When a nearest-neighbor Mg_Zr–Sc_Zr pair in baddeleyite (zirconia) (lowest-energy configuration for each charge state) is calculated with HSE (remark: the pair may not be bound; its two charges lie on unlike sites or axes; not checked against measurements), the transition level above valence band (-1/-3) is 1.67 eV, the pressure coefficient of the transition level's height above the valence band (-1/-3) is 9 meV/GPa and the pressure coefficient of the transition level's depth below the conduction band (-1/-3) is -13 meV/GPa.

When Mn_In in ordered In0.25Al0.75P in P-43m (ordered phase of the alloy) is calculated with r2SCAN with HSE06 band edges (remark: less sure for a partly filled d or f shell; the host's gap may be too narrow; this method missed its lab check), the transition level above valence band (+1/0) is 0.41 eV, the transition level below conduction band (+1/0) is 1.99 eV, the transition level above valence band (0/-1) is 0.77 eV and the transition level below conduction band (0/-1) is 1.64 eV.

When Li_Ga in zinc-blende gallium phosphide (net magnetization 1 μB (q = -1), 0 μB (q = -2)) is calculated with DD-r2SCAN, the transition level above valence band (-1/-2) is 0.50 eV and the transition level below conduction band (-1/-2) is 1.86 eV.

We ran HISS on Sc_Ge in argutite (germanium dioxide) (net magnetization 1 μB (q = 0), 0 μB (q = -1)) (remark: this method missed its lab check) and found that its transition level above valence band (0/-1) is 0.84 eV and its transition level below conduction band (0/-1) is 4.20 eV.

When C_i in rhombohedral yttrium oxyfluoride in R-3m is calculated with r2SCAN with HSE06 band edges (remark: a lower state may be missing; the host's gap may be too narrow), the transition level above valence band (-1/-2) is 4.33 eV and the transition level below conduction band (-1/-2) is 2.31 eV.

When H_F in beta-yttrium fluoride (8d lattice site, coordination shell of 3 yttrium and 8 fluorine atoms, mean neighbour distance 2.55 Å) is calculated with G0W0 from r2SCAN + r2SCAN relaxation energies (remark: an unsure finite-size correction; the carriers may be the host's own; a charge may not be stable; the host's gap may be too narrow; not converged with the cell's size; not checked against measurements), the transition level above valence band (-2/-3) is 11.15 eV and the transition level above valence band (-3/-4) is 11.23 eV.

When B_i in ordered AlSb0.125As0.875 in F-43m (ordered phase of the alloy) is calculated with G0W0 from r2SCAN + r2SCAN relaxation energies (remark: a lower state may be missing; a charge may not be stable; not converged with the cell's size; not checked against measurements), the transition level above valence band (+1/0) is 1.45 eV and the transition level above valence band (0/-1) is 1.38 eV.

When a nearest-neighbor Ga_Hf–Ta_Hf pair in ordered Hf0.5Zr0.5O2 in Pc (alloy with ordered site occupancies, energetically preferred defect structure taken separately for each charge) is calculated with HSE (remark: not checked against measurements), the transition level above valence band (0/-1) is 4.95 eV, the pressure coefficient of the transition level's height above the valence band (0/-1) is 16 meV/GPa and the pressure coefficient of the transition level's depth below the conduction band (0/-1) is -5 meV/GPa.

When Ag_Sb in orthorhombic antimony trisulfide (substitutional on Wyckoff letter c (multiplicity 4), sulfur coordination number 6, mean neighbour distance 2.84 Å) is calculated with DD-RSH-CAM (remark: a lower state may be missing; less sure for a partly filled d or f shell), the transition level above valence band (0/-2) is 0.55 eV and the transition level below conduction band (0/-2) is 1.26 eV.

When Bi_Ga in ZB gallium arsenide (net magnetization 0 μB (q = +2), 1 μB (q = +1)) is calculated with r²SCAN (remark: this method missed its lab check), the transition level above valence band (+2/+1) is 0.07 eV and the transition level below conduction band (+2/+1) is 0.89 eV.

We ran DD-r2SCAN on a nearest-neighbor N_O–Na_i pair in alpha-quartz silica (lowest-energy configuration for each charge state) (remark: not checked against measurements) and found that its transition level above valence band (+1/0) is 4.42 eV, its pressure coefficient of the transition level's height above the valence band (+1/0) is 28 meV/GPa and its pressure coefficient of the transition level's depth below the conduction band (+1/0) is 101 meV/GPa.

We ran DD-RSH-CAM on F_i in zinc-blende ZnS (remark: a lower state may be missing; this method missed its lab check) and found that its transition level above valence band (+1/-1) is 0.94 eV and its transition level below conduction band (+1/-1) is 3.15 eV.

We ran r2SCAN+rVV10 on an adatom of Cl on free-standing monolayer ZrNCl (β) (remark: such values missed their lab check) and found that its transition level above valence band (0/-1) is 1.89 eV, its transition level below conduction band (0/-1) is 0.30 eV and its transition level relative to the vacuum level (0/-1) is -5.06 eV.

When Re_Zn in ordered Mg0.5Zn0.5Se in P-4m2 (ordered phase of the alloy) is calculated with r2SCAN+rVV10 with HSE06 band edges + a polaron self-interaction correction (remark: spin-orbit coupling matters here, and is left out; less sure for a partly filled d or f shell; the host's gap may be too narrow), the transition level above valence band (+1/0) is 1.96 eV and the transition level below conduction band (+1/0) is 0.98 eV.

We ran DD-RSH-CAM on P_Se in ordered ZnSe0.25S0.75 in P-43m (ordered phase of the alloy) (remark: a charge may not be stable; this method missed its lab check) and found that its transition level above valence band (+3/+1) is 0.29 eV and its transition level below conduction band (+3/+1) is 3.42 eV.

We ran DD-PBE0 on r2SCAN geometries on an extra Mg atom in amorphous SiOₓ with x = 1.75 (ensemble mean over amorphous models, lowest-energy site in each) (remark: not checked against measurements; the glass is a bond-switching model) and found that its transition level above valence band (+2/0) is 4.13 eV.

When B on N's site in h-BN in P63/mmc (net spin 1 μB at charge -1 and 0 μB at charge -2) is calculated with DD-r2SCAN, the transition level above valence band (-1/-2) is 5.44 eV and the transition level below conduction band (-1/-2) is 1.30 eV.

When Sn on C's site next to interstitial H in C in Fd-3m (net spin 0 μB at charge +1 and 1 μB at charge 0) is calculated with HSE (remark: the pair isn't bound at some charges), the transition level above valence band (+1/0) is 2.85 eV and the transition level below conduction band (+1/0) is 2.45 eV.

When Sb_Zn in B4 zinc oxide (net magnetization 1 μB (q = +2), 0 μB (q = +1)) is calculated with DD-r2SCAN (remark: one charge is never the lowest (negative U)), the transition level above valence band (+2/+1) is 1.85 eV and the transition level below conduction band (+2/+1) is 1.50 eV.

When Sr_Ga in luzonite-type Ga0.75Al0.25As (ordered phase of the alloy) is calculated with r2SCAN with HSE06 band edges + a polaron self-interaction correction (remark: may be too deep; this method missed its lab check), the transition level above valence band (0/-1) is 0.52 eV and the transition level below conduction band (0/-1) is 1.16 eV.

When Pb on Al's site in Al7BN8 in Cm (an ordered alloy, on the 4b site with 4 N neighbours at a mean 1.90 Å) is calculated with r2SCAN with HSE06 band edges (remark: spin-orbit coupling matters here, and is left out; the host's gap may be too narrow; this method missed its lab check), the transition level above valence band (+1/0) is 3.19 eV, the transition level below conduction band (+1/0) is 1.90 eV, the transition level above valence band (0/-1) is 3.50 eV and the transition level below conduction band (0/-1) is 1.59 eV.

We ran HISS on Zr_Y in C-type yttrium oxide (6-coordinate Y site, mean Y–O bond length 2.28 Å, spin-only moments 1 μB (charge 0) and 0 μB (charge -1), charge 0 in a higher-lying local minimum) (remark: this method missed its lab check) and found that its transition level above valence band (0/-1) is 5.98 eV and its transition level below conduction band (0/-1) is 0.44 eV.

We ran HSE on Mo on Ta's site in Aurivillius-phase SrBi2Ta2O9 in Cmc21 (remark: less sure for a partly filled d or f shell; the host's gap is unsure) and found that its transition level above valence band (+1/0) is 2.45 eV, its transition level below conduction band (+1/0) is 1.31 eV, its transition level above valence band (0/-1) is 3.41 eV and its transition level below conduction band (0/-1) is 0.35 eV.

We ran DD-r2SCAN on Pt_Mg in B1 magnesium oxide (net magnetization 2 μB (q = 0), 1 μB (q = -1)) and found that its transition level above valence band (0/-1) is 6.03 eV and its transition level below conduction band (0/-1) is 2.59 eV.